Calculated properties

- (10-10) Y2Re3Ru surface (P6_3/mmc, #194): r²SCAN surface energy 2.1 J/m²
- Y5N3F4 (I4/mmm): r2SCAN+D4 shear modulus 90 GPa, Young's modulus 225 GPa
- Bi3Pt3O11 (Pn-3, #201): r²SCAN net moment 0.0 μB per atom
- Ag3Cu5O4 (C2/m, #12): r2SCAN+U volume 15 Å³ per atom
- Cs6Ta5ReOCl4F30 (P1): the Bethe-Salpeter equation (on r2SCAN's bands) binding energy of the lowest singlet exciton by the Bethe-Salpeter equation 3.126 eV, separation of the lowest singlet from the first that isn't dark 2727 meV, height of the lowest singlet exciton above the lowest triplet 588.6 meV
- Mn2GeTe4 (Pnma, #62): r²SCAN bulk modulus 38 GPa
- (112) Ba4LaO4 surface (I4/m, #87): r²SCAN work function 2.0 eV
- Ag2HgSiTe2Se2 (C2): r2SCAN+rVV10 lowest optical vibration at Γ 20 cm⁻¹, highest vibration at Γ, with the longitudinal shift 424 cm⁻¹, mean frequency of the polar vibrations 34 cm⁻¹
- Ag2CrF6 (P321): r²SCAN energy of formation -2.1 eV per atom
- Hf6CN (P-31c, #163): r²SCAN volume 18 Å³ per atom
- SrGe3Si4 (R-3m): Meep, on r2SCAN wire-grid extinction ratio at 365 nm 54.9 dB, wire-grid transmittance at 365 nm 56 %
- CdGa2SnP4 (I-42m, #121): r2SCAN+rVV10 calculated band gap 1.3 eV